Computed values

r²SCAN predicts that an N dangling bond (backed by two Si) with added H near the interface of SiO2 on Si3N4 (model 2) (within non-crystalline Si3N4, 1.6 Å from interface no. 2) (remark: one site in one model; a lower structure may be missing; not checked against measurements) has a binding energy of H relative to a free H atom (positive if bound), charge state 0 before and after binding of 4.83 eV, a H binding energy with E_F at the valence band edge of a-Si3N4 (free-atom reference, positive = bound) of 4.83 eV, an E_bind of H (isolated-atom reference, positive = stable against loss of the atom), E_F at mid-gap of amorphous Si3N4 of 3.57 eV and an energy released on binding a free H atom, with the Fermi level at the conduction-band minimum of amorphous Si3N4 of 1.80 eV.
HSE predicts that an O vacancy with added H near the interface of Al2O3 on GaN(0001) (2.7 Å into the amorphous Al2O3 from interface 1, the Ga face, (0001), of GaN against Al2O3) (remark: one site in one model; includes a wider rearrangement of the stack; a lower structure may be missing; not checked against measurements) has a binding energy with respect to free atomic hydrogen for a Fermi level at the GaN conduction-band edge (positive means favourable) of 2.24 eV.